PET-OMat-S (machine-learned potential) run on Sr3Mg3In8 in Immm finished: G_VRH = 19.33 GPa, Hill-averaged Young's modulus = 48.89 GPa, VRH Poisson's ratio = 0.265
HSE06 hybrid DFT run on Y2PtTe in R3m, (11-20) surface, 6.2 Å film (remark: doubtful: it includes the strain energy of another functional's geometry) finished: surface formation energy = 1.00 J m⁻²